First-principles data

* charge-compensated Sc-doped tetragonal HfO2 (P42/nmc) with Sc on 6.25% of cation sites and vacancies on 1.56% of O sites, epitaxial constraint: polar phase (111), biaxial strain -1%, orientation of lowest energy for this phase, 1 SQS, Hf30Sc2O63: r2SCAN+rVV10 (remark: the tetragonal cell is distorted, and is tetragonal only on average) V per cation 33.08 Å³, mean of the two in-plane normal stresses (positive in tension) 0.6 GPa
* reaction MoI4* + SiH3* → MoI3* + SiH3I* on Si-terminated hexagonal MoSi2(10-11): RPBE//rev-vdW-DF2 (remark: the surface itself rearranges; close to its periodic image, so may depend on the cell's size; only an estimate, as no saddle converged; further bonds break past the saddle) activation energy relative to the separately adsorbed reactants 1.40 eV
* InGaZnO4 (amorphous, low density, 5.53 g/cm³), Ga atom (bonded to 4 O; 3.96 Å from the defect) at an O vacancy holding two H (charge 0; as two H on metals; the missing O was bonded to 3 In and 1 Ga; nearest metals Ga at 1.9 Å, In at 2.3 Å, In at 2.4 Å, In at 2.8 Å and In at 3.6 Å): LAK on r2SCAN geometries (remark: such values missed their lab check; a learned potential made the glass; includes a lasting rearrangement of the glass) C_Q (e²qQ/h) of ⁷¹Ga 10.9 MHz
* O interstitial in amorphous In-Zn-O (In:Zn = 2:1), site forming a peroxide O–O dimer in charge state 0, first O bound to In (2.11, 2.23 Å), second to Zn (1.97 Å) and In (2.20 Å), Fermi energy at the conduction band edge, with respect to ½O2: HSE06 (relaxed in HSE06) (remark: a learned potential made the glass; not checked against measurements, and a related check on crystals missed; one site in one model) energy of formation for charge state 0 0.71 eV, energy of formation for charge state -1 0.70 eV, energy of formation for charge state -2 -0.06 eV
* a single Bi adatom on Cu(111), unreacted with the surface: RPBE (remark: the same calculation in r2SCAN+rVV10 missed its lab check) binding energy relative to the free atom (positive = bound) 2.37 eV
* a 4-layer stack of H-MoTe2 in AbA BcB AbA BcB stacking, sites lettered from the bottom, anions in capitals, doped by two symmetric gates, carriers at 300 K, atoms held fixed, steps are vacuum above minus below, each extrapolated to the plane midway between the outermost atoms: LDA (remark: the same calculation in r2SCAN+rVV10 missed its lab check) step in electrostatic potential with 3×10¹³ free holes per cm² -49.0 mV, step in electrostatic potential with 1×10¹³ free holes per cm² -63.9 mV, step in electrostatic potential with 0.3×10¹³ free holes per cm² -68.8 mV, built-in potential step without free carriers -70.3 mV, electrostatic potential jump at a sheet electron density of 0.3×10¹³ cm⁻² -70.5 mV, electrostatic potential jump at a sheet electron density of 1×10¹³ cm⁻² -68.4 mV
* c-silicon, vacancy–Sn complex (Vac_Si–Sn_Si), charge -1, spin 1/2, about C2h symmetry, nucleus: Si with 3 Si at 2.34 to 2.40 Å and 1 Sn at 2.81 Å, 3.8 Å from the atom with the most spin, mean of 2 alike: DD-PBE0 on HSE06 geometries (remark: sensitive to the k-mesh; rough, as it's sensitive to the k-mesh; the isotropic part lacks core polarization) ²⁹Si a_iso 44.5 MHz, ²⁹Si dipolar hyperfine coupling T (A∥ = a_iso + 2T) 3.38 MHz
* asymmetric (1 0 0)/(0 1 0) GB with 90° misorientation in MnP-type NiSi: r2SCAN + Landauer transport (remark: this method missed its lab check on pure metals' clean boundaries) specific resistance (resistance × area) 1.95 fΩ m², mean reflection coefficient for electrons arriving from the (1 0 0) grain 56.0 %, mean reflection coefficient for electrons arriving from the (0 1 0) grain 51.1 %, area-normalized Landauer conductance 0.2748 ×10¹⁵ S/m²
* amorphous HfF4 model, reaction Hf* + 4 F* + 2 C2H6(g) → Hf vacancy + HfF2(C2H5)2(g) + 2 HF(g) at a top Hf atom (originally bonded to 6 F), A = 1.39 nm² per surface cell: rev-vdW-DF2//r2SCAN+rVV10 (remark: r2SCAN+rVV10 missed its lab check on which materials etch; one site of one small amorphous model) net reaction energy per atom removed 6.94 eV
* the gas-phase dissociative electron attachment e⁻ + Sn(NHMe)(NEtMe) → Sn(NEtMe) + NHMe⁻: ωB97M-V//ωB97X-D3(BJ) (remark: not checked against measurements) thermochemical threshold E_th(0 K) 2.50 eV
* ZrO2 (Pca21), S on O's site, on the 4a site with 3 Zr + 1 O neighbours at a mean 2.23 Å: HSE06 (remark: this charge state isn't settled) d_NN(S–Zr) at q = -2 2.41 Å, S dopant offset from the lattice site at q = -2 0.40 Å, d_NN(S–Zr) at q = -4 2.41 Å, S dopant offset from the lattice site at q = -4 0.25 Å
* clean (010) surface of β-Ga2O3, surface Ga atom (bonded to 3 O, and to O of the adsorbate; 0.1 Å below the adsorbate-free surface's top heavy atom; Ga-O 1.76 to 1.87 Å, Ga-adsorbate O 1.92 Å) beside reacted acetic acid (split into C2H3O2 (on Ga) and H (on O)), adsorbed at a surface density of 0.73 × 10¹⁴ per cm²: r2SCAN ΔSCF on r2SCAN+rVV10 geometries (remark: its lab check passed, but had no case like this; the surface is metastable, as it has a lower form; its calibration, in a metal, may not carry over; other products may be lower) Ga 2p3/2 core-level binding energy (CLBE, from the surface's pre-adsorption vacuum level, aligned to one measured peak) 1123.00 eV